the reaction Si2H6* → SiH3SiH2* + H* on Rh(211) precovered with 1.7 acac per nm², 1.78 nm² cell, acac: acetylacetonate by harmonic transition-state theory on rev-vdW-DF2 (remark: this method missed its lab check on clean surfaces' barriers; it may split as it lands; only an estimate, as no saddle converged) => decadic logarithm of the forward rate coefficient in s⁻¹ at 200 °C -6.8, decadic logarithm of the forward rate coefficient in s⁻¹ at 300 °C -3.5, decadic logarithm of the forward rate coefficient in s⁻¹ at 400 °C -1.2
reaction ZrCpCl2* + Al(CH3)2Cl2* → Zr(CH3)CpCl2* + Al(CH3)Cl2* on Al-terminated D023-ZrAl3(110) by r²SCAN+rVV10//rev-vdW-DF2 (remark: the same calculation in rev-vdW-DF2 missed its lab check) => activation energy relative to the separately adsorbed reactants 1.70 eV
Nb (Im3̄m, cubic), suspended 1.54 nm diameter [110]-oriented nanowire, 48 atoms per repeat by PBEsol on rescaled r²SCAN geometries (remark: this method missed its lab check on elements' work functions) => electron work function 3.87 eV
hydroxylated MgO(111), with 13.1 bridging OH per nm², band of the antisymmetric Hf-N stretch of N bonded to two C and Hf (mixed with the rock of CH3 bonded to N; one mode per cell) at the reacting site after the step O-H* + Hf(NMe2)4 → O-Hf(NMe2)3* + HNMe2, 0.9 nm² cell by PBEsol (remark: the product may have lower forms) => bond length averaged over the stretching bonds 2.131 Å
α-cristobalite SiO₂(101) surface with 4.9 single silanol groups per nm², Cl atom (in ClCrO2; bonded to Cr) of the adsorbed product of the step O-H* + CrO2Cl2 → O-CrO2Cl* + HCl, coverage 0.61 per nm² by r²SCAN on r²SCAN+rVV10 geometries (remark: the product may have lower forms; less sure, as electrons probably drifted into a level that the hole pulls down) => Bader charge on core-ionised Cl, counting the hole's positive charge 0.18 e, Bader electrons gained by the adsorbate upon core-hole creation (overestimates the charge transfer) 0.25
Si2N2O (Cmc21), Bi on Si's site, net spin 1 μB at charge 0 and 0 μB at charge -1 by r²SCAN (remark: such values missed their lab check) => Franck–Condon relaxation energy in charge state 0 after a vertical transition from charge state -1 0.97 eV, Huang–Rhys factor in charge state 0, starting from the geometry of charge state -1 48, effective phonon energy at charge 0, 0/-1 configuration coordinate 16 meV, Franck–Condon relaxation energy in charge state -1 after a vertical transition from charge state 0 1.04 eV, Huang–Rhys factor in charge state -1, starting from the geometry of charge state 0 39, effective phonon energy at charge -1, 0/-1 configuration coordinate 21 meV
amorphous In-Ga oxide (In:Ga = 1:5), Ga atom (bonded to 5 O; 3.92 Å from the defect) at an O vacancy holding one H (charge -1; as H on metal; the missing O was bonded to 1 In and 2 Ga; nearest metals Ga at 1.4 Å, Ga at 1.6 Å, In at 2.4 Å, Ga at 2.9 Å and Ga at 3.4 Å) by HSE06 on r²SCAN geometries (remark: such values missed their lab check; a learned potential made the glass; metals trap two of the electrons, and in HSE06 such forms are almost never as stable as charge +1) => quadrupole interaction constant C_Q of the ⁷¹Ga nucleus -11.4 MHz
Ge(100)-(2×1), with one OH and one H on each dimer, and every OH on the same side of the row, O atom (bonded to Mo; accepting an H bond from O; one of 2 alike) of intact adsorbed MoO2Cl2, coverage 0.78 per nm² by r²SCAN on r²SCAN+rVV10 geometries (remark: less sure, as electrons probably drifted into a level that the hole pulls down) => Bader charge on core-ionised O, counting the hole's positive charge -0.55 e, Bader electrons gained by the adsorbate upon core-hole creation (overestimates the charge transfer) 0.36
orthorhombic Hf0.5Zr0.5O2 between W(001) electrodes with 6.0 more O per nm², W atom (bonded to 1 H at 1.86 Å and 10 W at 2.69 to 3.28 Å; bonded to the added H; 3.1 Å into the electrode from the electrode's outer plane that the polarization points towards) at interstitial H (3.1 Å into the electrode from the electrode's outer plane that the polarization points away from) in a stack by r²SCAN ΔSCF (remark: atoms' shifts narrowly missed their lab check; one small model of the interface; the stack has a lower, rebuilt form) => W 4f7/2 BE (vs. EF, calibrated to one measured line) 31.11 eV, W 4f core-level shift (CLS) referenced to the mean binding energy within the electrode in the absence of the defect 0.13 eV
the aqueous conversion of [As(C2H3O2)2(OH)] (trigonal pyramidal, singlet, ligand bound by 2 carboxyl O) to [As(C2H3O2)2(OH)(H2O)] (seesaw, singlet, ligand bound by 2 carboxyl O), balanced by liquid water; ligand, in any protonation state: acetate by r²SCAN-D4/SMD//B3LYP-D4 with no outer waters (remark: not checked against measurements) => standard Gibbs free energy change at 25 °C 23.9 kJ mol⁻¹
reaction NH₃* + F* → NH₂* + HF* on Ir(211) precovered with 12.8 F per nm², 1.09 nm² cell by harmonic transition-state theory on rev-vdW-DF2 (remark: this method missed its lab check on clean surfaces' barriers; the layer rearranges into a higher form than its reference, and a lower one may exist; an adsorbed state may be short-lived) => log10 of the site-normalized backward rate constant in s⁻¹ at unit coverages, 300 °C 7.6
unpassivated Cu(110) surface, reaction SiH2Cl2 → SiH2Cl* + Cl* (dissociative adsorption), 1.08 nm² cell by rev-vdW-DF2//r²SCAN+rVV10 (remark: not checked against measurements; other bonds change too) => ΔE_rxn from the separated reactants to the product -1.71 eV
hydroxylated α-Al2O3(1-102), with 4.1 terminal OH and 4.1 bridging OH per nm², band of the antisymmetric C-H stretch of CH3 bonded to Si (6 modes per cell) at the reacting site after the step O-H* + SiMe3(NMe2) → O-SiMe3* + HNMe2, 1.2 nm² cell by r²SCAN+rVV10 (remark: not checked against measurements; the product may have lower forms) => surface-normal component of the infrared intensity per cell 24 km/mol
interstitial molecular O₂ in amorphous In₂O₃ by r²SCAN (remark: a learned potential made the glass; not checked against measurements; it may sooner change its charge at most sites; a lower hop is often missed; one hop doesn't show how mobile it is; the sites that gave a value needn't be typical) => standard deviation of the lowest single-hop O₂ migration barrier over void-adjacent sites in charge state 0 1.04 eV
reaction Pt(CH3)3(Cp)* → Pt(CH3)3* + (Cp)* on Si-terminated PtSi(011) (axes b < a < c) precovered with 3.8 N(CH3)2 per nm², 1.58 nm² cell by RPBE//rev-vdW-DF2 (remark: DFT didn't follow the whole path; the reactant is unbound in this method, so this means little) => forward activation barrier from the adsorbed reactant 2.36 eV
amorphous In-Ga-Zn oxide (In:Ga:Zn = 2:1:3), O atom (bonded to 4 In; 2.80 Å from the defect) at an O vacancy holding two H (charge +2; as one H on metal and a hydroxyl; the missing O was bonded to 2 In and 2 Zn; nearest metals In at 2.1 Å, In at 2.2 Å, Zn at 2.6 Å, Zn at 3.1 Å and Zn at 3.2 Å) by r²SCAN (remark: such values missed their lab check; a learned potential made the glass) => ¹⁷O quadrupole coupling C_Q (eQV_zz/h) 2.37 MHz, quadrupolar asymmetry 0.32
non-crystalline Ga-Zn oxide of metal composition Ga:Zn = 2:1, O atom (bonded to 3 Ga; 2.64 Å from the defect) at an O vacancy (charge +2; the missing O was bonded to 2 Ga and 1 Zn; nearest metals Zn at 1.9 Å, Ga at 2.5 Å, Ga at 2.8 Å, Ga at 2.8 Å and Ga at 3.2 Å) by r²SCAN (remark: such values missed their lab check; a learned potential made the glass) => ¹⁷O quadrupole coupling C_Q (eQV_zz/h) 6.64 MHz, quadrupolar asymmetry 0.26
amorphous In-Ga-Zn-O (In:Ga:Zn = 1:1:2), In atom (bonded to 5 O; to 6 O without the defect; 2.34 Å from the defect) at an O vacancy (charge +2; the missing O was bonded to 2 In and 2 Zn; nearest metals Zn at 2.3 Å, In at 2.3 Å, In at 2.3 Å, Zn at 2.8 Å and Zn at 3.2 Å) by LAK on r²SCAN geometries (remark: such values missed their lab check, which had only other elements; a learned potential made the glass) => ¹¹⁵In nuclear quadrupole coupling constant (C_Q) -224 MHz
monoclinic HfO2 (P21/c), Si on Hf's site next to Ta on Hf's site, charge 0, C1 symmetry by HSE06 at r²SCAN's lattice => ⟨d(Si–O)⟩ over 3 O neighbors of the defect Si 1.674 Å
interstitial O near the interface of SiO2 on the polar faces of 4H-SiC, 3.9 Å into the amorphous SiO2 from interface 2, the C face, (000-1), of 4H-SiC against SiO2, bonded to 2 Si at charge 0, bonded to 2 Si at charge -2 by HSE06 (remark: one site in one model; its rebonding leaves an atom further out short of a bond; the defect moves or rebonds away from this site) => total spin magnetisation in charge state -1 1 μ_B, nearest-neighbour distance of the O atom (O–Si), q = -1 1.577 Å, Q(O) from IAO analysis, charge state -1 -0.93 e, highest Hirshfeld atomic spin density, on C, q = -1 0.60 μ_B
third transition state in the aqueous cleavage of the Sn-O bond of Sn(OH)3-OIn(OH)2(H2O) (a cluster model of an oxide of In, Ga, Zn or Sn, such as IGZO or ITO) by H3PO4, 3 further explicit waters, etchant at 1 mol/L, a path on which the metal first binds the new group; at this point: Sn-O breaks by ωB97M-V/SMD//B3LYP-D4 => Sn–O(leaving group) Wiberg bond index 0.07, IAO charge on the leaving O -0.73 e
non-crystalline In-Zn oxide of metal composition In:Zn = 5:1, 17 O atoms (those within 4 Å of the defect) at an O vacancy holding two H (charge 0; as two H on metals; the missing O was bonded to 3 In; nearest metals In at 2.0 Å, In at 2.3 Å, In at 2.5 Å, Zn at 2.9 Å and In at 3.4 Å) by r²SCAN (remark: not checked against measurements; a learned potential made the glass) => mean O 1s binding energy shift in the initial-state approximation, relative to the same atoms without the defect -0.07 eV
non-crystalline In-Ga oxide of metal composition In:Ga = 2:1, O atom (bonded to 1 In and 2 Ga at 1.82 to 2.20 Å), defect-free, quenched sample 7 by LAK on r²SCAN geometries (remark: such values missed their lab check; a learned potential made the glass) => ¹⁷O quadrupole coupling C_Q (eQV_zz/h) 4.49 MHz
HfZrO4 (Pc), Y on Zr's site next to Y on Zr's site, polar orthorhombic phase, Hf and Zr in alternate (001) planes, charge -1, spin 1/2, about C1 symmetry, nucleus: Zr with 7 O at 1.98 to 2.27 Å, 3.09 Å from the atom with the most spin by DD-PBE0 on HSE06 geometries (remark: this charge is never the stable one; the isotropic part lacks core polarization) => Zr-91 spin-dipolar hyperfine constant A_dip (A∥ = A_iso + 2A_dip) -0.27 MHz
4H-SiC, (P_{Si} + V_{Si}) complex, on the hexagonal site of Si and the quasi-cubic site of Si, net spin 2 μB at charge +1 and 3 μB at charge 0, in a metastable form at charge +1 by r²SCAN (remark: the same atoms are lower as another defect; may be a broken-symmetry spin state; the spin is unsure) => configuration-coordinate difference ΔQ between the q = +1 and q = 0 equilibrium geometries 0.66 amu^½ Å, max. atomic displacement, +1/0 0.09 Å
titanium aluminum carbide Ti₂AlC (P6₃/mmc, hexagonal), Znᵢ center by PBEsol on r²SCAN geometries (remark: not checked against measurements) => solution energy of Zn relative to bulk Zn 0.47 eV
m-ZrO₂, C_{O} center, on the O site with 4 Zr neighbours at a mean 2.21 Å, net spin 1 μB at charge +1 and 0 μB at charge 0, in a metastable form at charge +1 by r²SCAN (remark: one charge is never the lowest (negative U); such values missed their lab check) => FWHM at 0 K of the luminescence from electron capture by a centre of charge +1 0.49 eV
heavily arsenic-doped β-Ga₂O₃ (C2/m) with dopants occupying 8.33% of the gallium sites (3.2×10²¹ atoms/cm³), periodic array of neutral dopants, site beside 6 O, at the undoped r2SCAN lattice, site symmetry m, no spin-orbit coupling by HSE06 on r²SCAN geometries (remark: not checked against measurements) => zone-folding-corrected conduction-band group velocity relative to the undoped band's, at the Fermi level that one electron per dopant would give 0.93, conduction-band spectral weight after unfolding, at the energy one electron per impurity atom would reach 79 %, As contribution to the conduction band at the energy reached by filling it with one electron per dopant 4.7 %, site-projected conduction-band weight (replaced atom, before doping, at the level reached with one electron per dopant) 4.1 %
2H-WSe₂, (N_{Se} + Ta_{W}) complex, 2H polytype, at the measured lattice, charge 0 by r²SCAN => Se Bader charge (mean of 2 atoms, 4.2 Å from defect centre) -0.55 e, Q_W (Bader, single atom at r = 4.2 Å from the defect centre) 1.10 e
α-Ga₂O₃ (R-3c) containing 1.3×10²¹ cm⁻³ substitutional Ce on Ga sites (3.12% site fraction), periodic array of neutral dopants, at the undoped r2SCAN lattice, no spin-orbit coupling by HSE06 on r²SCAN geometries (remark: not checked against measurements) => CBM energy of the doped crystal relative to the pristine CBM, after alignment at the host cores 0.135 eV, CBM spectral weight 93 %, fraction of the conduction band edge state on cerium 0.4 %, conduction band edge spin splitting (minority minus majority) 0.001 eV
H_i defect in amorphous In-Ga-Sn oxide, cation ratio In:Ga:Sn = 4:1:1, 155-atom sample no. 2, Fermi level at the conduction band minimum, against ½H2 by HSE06 (relaxed in HSE06) (remark: a learned potential made the glass; not checked against measurements; includes a lasting rearrangement of the glass) => lowest formation energy over all sites for a hydroxyl next to two trapped electrons at charge -1 -0.47 eV
wurtzite Ga₀.₆₇Sc₀.₃₃N(0001) slab between two CoAl(110) contacts held at equal potential, 8 cation planes thick, ordered alloy with zigzag chains of the rarer cation, CsCl-type CoAl strained to fit the film, abrupt single-domain model by LDA on r²SCAN+rVV10 geometries (remark: not checked against measurements; the electrode is strained by up to 6.6%) => out-of-plane electric field Ez inside the film (negative if antiparallel to P) 3.7 MV/cm